Crystal	System	Method	Remark	Result
otherwise H-covered Si(110)	band of the Ge-H stretch of GeH bonded to Ge and two Si (one mode per cell) at the reacting site after the step PH3(g) → PH2* + H* (at two bonded surface atoms (bare Ge and bare Ge)), 1.3 nm² cell	PBEsol	not checked against measurements; the product may have lower forms	IR intensity per cell from the dynamic dipole normal to the surface 8.6 km/mol
α-cristobalite SiO2(101) with 4.9 single silanols per nm²	band of the O-H stretch of weakly hydrogen-bonded OH bonded to Ga and Si (one mode per cell) at the reacting site after the step O-SiMe3* + GaMe3 → O-GaMe2* + SiMe4 (earlier: SiMe3(NMe2) binds at O-H and loses NMe2 as HNMe2), 1.6 nm² cell	rev-vdW-DF2	not checked against measurements; the product may have lower forms	IR intensity per cell from the dynamic dipole normal to the surface 0.2 km/mol
(0001) surface of β-Si3N4 bearing 6.0 NH2 and 6.0 NH per square nanometer	band of the Si-N stretch of NH2 bonded to Si (2 modes per cell) at the reacting site before the step N-H* + SiMe3Cl → N-SiMe2Cl* + CH4, lateral cell size 1.5 nm²	HSE06-D3(BJ)	not checked against measurements	IR intensity per cell from the dynamic dipole normal to the surface 46 km/mol
amorphous InGaZnO4 surface with 6.9 OH groups per nm²	band of the bend of OH bonded to Ga (the lower in wavenumber of 2 such; one mode per cell) at the reacting site before the step O-H* + TiCl4 → O-TiCl3* + HCl, lateral cell size 1.2 nm²	r²SCAN+rVV10	not checked against measurements; one small patch, and a learned potential made the glass	IR intensity per cell from the dynamic dipole normal to the surface 25 km/mol
H-saturated Si0.5Ge0.5(100)-(2×1) with one H per dimerized surface atom	band of the antisymmetric C-H stretch of CH3 bonded to C (6 modes per cell) at the reacting site after the step Si-H* + Hf(NEtMe)4 → Si-Hf(NEtMe)3* + HNEtMe, lateral cell size 1.2 nm²	PBEsol	not checked against measurements; one random arrangement of the alloy; the product may have lower forms; rough, from few k-points	per-cell infrared absorption intensity summed over x and y in the surface plane 110 km/mol
clean Ta(110)	band of the bend of CH bonded to two C and two Ta (mixed with the C-C stretch of CH bonded to two C and two Ta; the 7th highest in wavenumber of 9 such; one mode per cell) at the reacting site after the step RuCp2 → Ru(C5H5)* + C5H5*, lateral cell size 1.2 nm²	PBEsol	not checked against measurements; the product may have lower forms	IR intensity per cell from the dynamic dipole normal to the surface 1.9 km/mol
bare La2O3(0001) in its hexagonal phase	band of the antisymmetric N-C stretch of CH3 bonded to N (mixed with the rock of CH3 bonded to N; one mode per cell) at the reacting site after the step SiMe3(NMe2) → SiMe3* + NMe2*, lateral cell size 1.2 nm²	r²SCAN+rVV10	not checked against measurements; the product may have lower forms	IR intensity per cell from the dynamic dipole normal to the surface 0.7 km/mol
clean Rh(111)	band of the rock of CH2 bonded to C and Rh (one mode per cell) at the reacting site after the step ZnEt2 → ZnEt* + Et*, lateral cell size 1.0 nm²	PBEsol	not checked against measurements; the product may have lower forms	IR intensity per cell from the dynamic dipole normal to the surface 0.0 km/mol
clean Mo(110)	band of the antisymmetric deformation of CH3 bonded to C (8 modes per cell) at the reacting site after the step SiH3(NiPr2) → SiH3* + NiPr2*, lateral cell size 1.1 nm²	PBEsol	not checked against measurements; the product may have lower forms	IR intensity per cell from the dynamic dipole normal to the surface 21 km/mol
clean Ru(0001)	band of the Ru-O stretch of O bonded to Mo and Ru (mixed with the Mo-Cl stretch of Cl bonded to Mo; the higher in wavenumber of 2 such; one mode per cell) at the reacting site after the step MoO2Cl2 → MoO2Cl* + Cl*, lateral cell size 1.0 nm²	rev-vdW-DF2	not checked against measurements; the product may have lower forms	IR intensity per cell from the dynamic dipole normal to the surface 22 km/mol
otherwise H-saturated Ge(110) surface	band of the bend of GeH bonded to three Ge (4 modes per cell) beside the reacting site before the step B2H6(g) → BH3* + BH3(g) (at two bonded surface atoms (bare Ge and bare Ge)), lateral cell size 1.4 nm²	rev-vdW-DF2	not checked against measurements	IR intensity per cell from the dynamic dipole normal to the surface 2.3 km/mol
hydroxylated α-Al2O3(0001), with 15.3 bridging OH per nm²	band of the bend of OH bonded to two Al (2 modes per cell) at the reacting site before the step O-H* + O-Hf(OH)3* → (O)2Hf(OH)2* + H2O (earlier: HfCl4 binds at O-H and loses Cl as HCl, then H2O replaces the grafted group's Cl with OH, releasing HCl (three times)), 1.4 nm² cell	r²SCAN+rVV10	not checked against measurements	IR intensity per cell from the dynamic dipole normal to the surface 24 km/mol
bare Al(111)	band of the rock of CH3 bonded to C (4 modes per cell) at the reacting site after the step Ru(dmbd)(CO)3 → Ru(dmbd)(CO)2* + CO* (dmbd = 2,3-dimethylbutadiene), 1.1 nm² cell	rev-vdW-DF2	not checked against measurements; the product may have lower forms	IR intensity per cell from the dynamic dipole normal to the surface 6.0 km/mol
amorphous HfO2 with 6.7 OH per nm²	band of the bend of OH bonded to two Hf (the 4th highest in wavenumber of 5 such; one mode per cell) at the reacting site before the step O-H* + MoO2Cl2 → O-MoO2Cl* + HCl, 1.2 nm² cell	r²SCAN+rVV10	not checked against measurements; one small patch, and a learned potential made the glass	IR intensity per cell from the dynamic dipole normal to the surface 34 km/mol